formula, symmetry, functional, result
La9Co2In3, P-3m1, r²SCAN, minimum lanthanum–cobalt bond distance d_min 2.62 Å; minimum lanthanum–indium bond distance d_min 3.69 Å
Zr₂Zn₁₅Al₂, R3̄m, r²SCAN, shortest Zn–Zn distance 2.46 Å; shortest Al–Al distance 2.63 Å; minimum zirconium–aluminum bond distance d_min 3.00 Å
Sc2WMn3, C2/m, r²SCAN, minimum tungsten–manganese bond distance d_min 2.57 Å; shortest Mn–Mn distance 2.61 Å; minimum scandium–manganese bond distance d_min 3.02 Å
CsK(BF4)2, R-3m, r²SCAN, minimum boron–fluorine bond distance d_min 1.40 Å; minimum potassium–fluorine bond distance d_min 2.66 Å; minimum cesium–fluorine bond distance d_min 3.23 Å
KNa₂In₃Cl₆, C2/m, r2SCAN+rVV10, minimum sodium–chlorine bond distance d_min 2.68 Å; minimum indium–chlorine bond distance d_min 2.83 Å; minimum potassium–chlorine bond distance d_min 3.02 Å
Ta5Mo4Au, P4/mmm, r²SCAN, minimum tantalum–molybdenum bond distance d_min 2.72 Å; minimum tantalum–gold bond distance d_min 2.88 Å
Ti₃IrN, Imma, r²SCAN, minimum titanium–nitrogen bond distance d_min 2.08 Å; minimum titanium–iridium bond distance d_min 2.48 Å
Nb₅Rh₄Pd, P4/mmm, r²SCAN, minimum niobium–rhodium bond distance d_min 2.77 Å; shortest Pd–Pd distance 2.84 Å
Ti₂Ni₂Al, P4/mbm, r²SCAN, minimum titanium–nickel bond distance d_min 2.45 Å; minimum nickel–aluminum bond distance d_min 2.65 Å
K₂Sb₂Se₅, P1̄, r2SCAN+rVV10, shortest Se–Se distance 2.43 Å; minimum antimony–selenium bond distance d_min 2.59 Å; minimum potassium–selenium bond distance d_min 3.33 Å
C₁₀H₁₀O₄, P1̄, r2SCAN+rVV10, minimum hydrogen–oxygen bond distance d_min 1.01 Å; minimum carbon–hydrogen bond distance d_min 1.07 Å; shortest C–C distance 1.20 Å; minimum carbon–oxygen bond distance d_min 1.23 Å
CaLa₂GeO₆, R3̄, r²SCAN, minimum germanium–oxygen bond distance d_min 1.91 Å; minimum calcium–oxygen bond distance d_min 2.26 Å; minimum lanthanum–oxygen bond distance d_min 2.39 Å
PrRuSi₂, P2₁/m, r²SCAN, minimum ruthenium–silicon bond distance d_min 2.37 Å; minimum praseodymium–silicon bond distance d_min 3.01 Å
BaSr₂Au, R3m, r²SCAN, minimum strontium–gold bond distance d_min 3.12 Å; minimum barium–strontium bond distance d_min 4.54 Å
YSc₂Mg, P4mm, r²SCAN, minimum scandium–magnesium bond distance d_min 3.16 Å; shortest Sc–Sc distance 3.19 Å; minimum yttrium–magnesium bond distance d_min 3.37 Å
Y₃BiS₆, R3̄, r2SCAN+rVV10, minimum yttrium–sulfur bond distance d_min 2.70 Å; minimum bismuth–sulfur bond distance d_min 2.74 Å
Ti8Al2C3N3, P-3m1, r²SCAN, minimum titanium–carbon bond distance d_min 2.06 Å; minimum titanium–nitrogen bond distance d_min 2.08 Å; minimum titanium–aluminum bond distance d_min 2.84 Å
Cs₂TlIrCl₆, Fm3̄m, r2SCAN+rVV10, minimum iridium–chlorine bond distance d_min 2.35 Å; minimum thallium–chlorine bond distance d_min 2.95 Å; minimum cesium–chlorine bond distance d_min 3.76 Å
Na₂CdNiF₆, P2₁/c, r2SCAN+U, minimum nickel–fluorine bond distance d_min 2.00 Å; minimum cadmium–fluorine bond distance d_min 2.20 Å; minimum sodium–fluorine bond distance d_min 2.27 Å
C₁₃H₁₁N, Pc, r2SCAN+rVV10, minimum carbon–hydrogen bond distance d_min 1.08 Å; minimum carbon–nitrogen bond distance d_min 1.34 Å; shortest C–C distance 1.35 Å
Mg₂ZnGa₉, P4/mmm, r²SCAN, shortest Ga–Ga distance 2.88 Å; minimum zinc–gallium bond distance d_min 2.88 Å; minimum magnesium–gallium bond distance d_min 2.90 Å
NaN3, R-3m, r²SCAN, shortest N–N distance 1.17 Å; minimum sodium–nitrogen bond distance d_min 2.49 Å
K₂Zn₆O₇, P4₂/mnm, r²SCAN, minimum zinc–oxygen bond distance d_min 1.86 Å; minimum potassium–oxygen bond distance d_min 2.74 Å
Cs₂SrCu₂I₆, C2/m, r2SCAN+rVV10, minimum copper–iodine bond distance d_min 2.52 Å; minimum strontium–iodine bond distance d_min 3.21 Å; minimum cesium–iodine bond distance d_min 3.84 Å
ZrBr₄, C2/c, r2SCAN+rVV10, minimum zirconium–bromine bond distance d_min 2.48 Å
CaCuZnAl, R3m, r²SCAN, minimum copper–aluminum bond distance d_min 2.46 Å; minimum zinc–aluminum bond distance d_min 2.56 Å; minimum calcium–copper bond distance d_min 2.92 Å
Ca₃Mg₂Rh, C2/c, r²SCAN, minimum calcium–rhodium bond distance d_min 2.73 Å; minimum magnesium–rhodium bond distance d_min 2.79 Å
Ca2PtAu3Sn4, P-4m2, r²SCAN, minimum gold–tin bond distance d_min 2.63 Å; minimum platinum–tin bond distance d_min 2.70 Å; minimum calcium–tin bond distance d_min 3.44 Å
Sr₂Zn₆Ge₃, P6̄2m, r²SCAN, shortest Zn–Zn distance 2.48 Å; minimum zinc–germanium bond distance d_min 2.52 Å; minimum strontium–germanium bond distance d_min 3.25 Å
FeNi₆Pt₁₂, R3̄, r²SCAN, minimum nickel–platinum bond distance d_min 2.61 Å; minimum iron–platinum bond distance d_min 2.72 Å
PbMnPa₂O₈, Cmmm, r²SCAN, minimum manganese–oxygen bond distance d_min 1.94 Å; minimum protactinium–oxygen bond distance d_min 2.14 Å; minimum lead–oxygen bond distance d_min 2.35 Å
LaPtAg, Pnma, r²SCAN, minimum platinum–silver bond distance d_min 2.88 Å; minimum lanthanum–platinum bond distance d_min 3.02 Å